[DFT-PBEsol] Ca4PoTe3 in No. 221: mean high-frequency relative permittivity = 7.115, mean long-wavelength refractive index = 2.667, birefringence Δn (n_e − n_o) = 0.000